crystal & symmetry & case & functional & remark & result \\
\hline
gaseous SnF(hmds) & - & name: (bis(trimethylsilyl)amido)fluorotin & PBE0-D3(BJ)//ωB97X-D3(BJ) & not checked against measurements & first vertical ionization energy 8.53 eV; adiabatic IP 7.87 eV; vertical electron affinity EA_v 0.72 eV; EA_ad 1.08 eV; first VDE of the corresponding monoanion 1.45 eV \\
Si$_{0.5}$Ge$_{0.5}$(100)-(2×1) at 1 ML H coverage (one H on each dimer atom) & - & band of the bend of GeH bonded to Ge and two Si (2 modes per cell) at the reacting site before the step Si-H* + Hf(NEtMe)4 → Si-Hf(NEtMe)3* + HNEtMe, 1.2 nm² cell & r2SCAN+rVV10 & one random arrangement of the alloy & mean harmonic wavenumber weighted by IR intensity 558 cm-1; ν̃_harm with H replaced by ²H 398 cm-1 \\
V_N near the Al$_2$O$_3$/Al$_{0.25}$Ga$_{0.75}$N(0001) interface & - & 6.1 Å into the Al0.25Ga0.75N from interface 2, the N face, (000-1), of Al0.25Ga0.75N against Al2O3, at a site bonded to 1 Al + 3 Ga & r2SCAN meta-GGA & one site in one model; one charge is only metastable; the same calculation in HSE06 missed its lab check & energy of the 0/-1 transition level relative to the valence-band edge of Al$_{0.25}$Ga$_{0.75}$N 2.90 eV \\
the aqueous cleavage of the Si-Br bond of Si(SiH3)3-Br (a cluster model of silicon after a halogen's etch) by HF2⁻ & - & no further explicit waters, etchant at 1 mol/L, associative path & DLPNO-CCSD(T)/CBS//B3LYP-D4 plus ωB97M-V/SMD solvation & this method missed its lab check; rough, as its top isn't a saddle; with so few waters the barrier may be far off & free energy of activation ΔG$_{act}$ (25 °C, max. rise from reactants or any prior minimum) 27.2 kJ mol⁻¹; lg(k/s⁻¹) per bond from Eyring theory at 25 °C and c(etchant) = 1 mol/L 8.0 \\
the reaction Al(CH3)ClF* → Al(CH3)Cl* + F* on Al/Ru-terminated RuAl(110) & - & - & harmonic transition-state theory on rev-vdW-DF2 & this method missed its lab check on barriers; no saddle was found on the path & log10 of the forward rate constant in s⁻¹ at 200 °C 7.6; log10 of the forward rate constant in s⁻¹ at 300 °C 8.8; log10 of the forward rate constant in s⁻¹ at 400 °C 9.6; log10 of the reactive uptake coefficient per gas-surface collision at T = 300 °C 0.0 \\
amorphous Ga-Zn oxide (Ga:Zn = 2:1) & - & Zn atom (bonded to 4 O at 1.91 to 2.05 Å), defect-free, quenched sample 6 & r2SCAN with semicore states & such values missed their lab check; a learned potential made the glass & ⁶⁷Zn NQCC (C_Q) 23.5 MHz \\
H(ads) on Ru(0001) carrying 1.9 preadsorbed hfac ligands per square nanometre & - & 1.59 nm² cell, hfac: hexafluoroacetylacetonate & r2SCAN+rVV10//rev-vdW-DF2 & the same calculation in rev-vdW-DF2 missed its lab check on clean surfaces; the clean surface's cell may differ in width & adsorption energy penalty vs. the clean surface (positive = weaker binding) -0.06 eV \\
orthorhombic hafnium disilicide (HfSi$_2$) & Cmcm & freestanding [001]-oriented nanowire, 0.92 nm in diameter,, 15 atoms per repeat, as Hf5Si10 & r2SCAN meta-GGA & not checked against measurements; partly reconstructed from the ideal cut; magnetic here, unlike the bulk, perhaps spuriously & energy ΔE above the bulk crystalline phase (T = 0 K) 0.878 eV atom⁻¹; surface excess energy based on nominal area at 0 K 2.00 J m⁻² \\